amorphous InGaZnO4 with 6.9 OH groups/nm², surface O atom (bonded to Zn and Ga, and to Sn of the adsorbate; 0.5 Å below the adsorbate-free surface's top heavy atom) beside the adsorbed product of the step O-SnMe(NMe2)2* + H2O → O-SnMe(NMe2)(OH)* + HNMe2 (earlier: SnMe(NMe2)3 binds at O-H and loses NMe2 as HNMe2), adsorbed at an areal density of 0.86/nm²
functional: r2SCAN+rVV10
remark: one small patch, and a learned potential made the glass; the surface is metastable, as it has a lower form; the product may have lower forms
O–Zn bond length: 1.90 Å
O–Ga bond length: 1.96 Å
surface–adsorbate O–Sn bond length: 2.06 Å